Within r²SCAN-D4/SMD//B3LYP-D4, the aqueous TiF₃-OTi(OH)₃ + HF + H₃O⁺ reaction (Ti–O cleavage, TiO₂ cluster model) (microsolvated by 3 additional H2O, c(preassociated etchant) = 1 mol/L, entering ligand first adds to the metal center) (remark: this method missed its lab check; includes the metal's uptake of water; the metal may hold too few waters; forms with a further bridge, which can be much lower, were left out) is found to have a Gibbs free energy of association of the separated reactants into the reactant complex at 25 °C of -36.2 kJ mol⁻¹, a Gibbs free energy of the first transition state (Ti-F bond formation and H transfer) relative to the separated reactants at 25 °C of -23.1 kJ mol⁻¹, a G(intermediate) − G(separated reactants) at 25 °C (bond intact, new non-aqua ligand on the metal) of -71.8 kJ mol⁻¹, a Gibbs free energy of TS2 (Ti–O bond cleavage) relative to the separated reactants at 25 °C of -21.5 kJ mol⁻¹ and a product-complex free energy at 25 °C, referenced to the free reactants of -33.0 kJ mol⁻¹.
Within DLPNO-CCSD(T)/CBS//B3LYP-D4 plus ωB97M-V/SMD solvation, the aqueous cleavage of the Si-Si bond of Si(BH3⁻)(SiH3)(OH)-SiH3 (a cluster model of silicon with boron) by OH⁻ (3 further explicit waters, etchant at 1 mol/L, associative path) (remark: this method missed its lab check; continuum solvation is poor at so high a charge) is found to have a Gibbs free energy of association of the separated reactants into the reactant complex at 25 °C of 11.2 kJ mol⁻¹, a ΔG‡(TS1) vs. separated reactants (Si–O formation, 25 °C) of 82.6 kJ mol⁻¹, a free-energy difference at 25 °C (first intermediate, an adduct, minus separated reactants) of 71.6 kJ mol⁻¹, a ΔG(separated reactants → Int2) at 25 °C, with the bond cleaved and a new substituent on the central atom of 19.2 kJ mol⁻¹, a TS3 free energy referenced to the free reactants (H transfer, 25 °C) of 28.9 kJ mol⁻¹ and a product-complex free energy at 25 °C, referenced to the free reactants of -69.7 kJ mol⁻¹.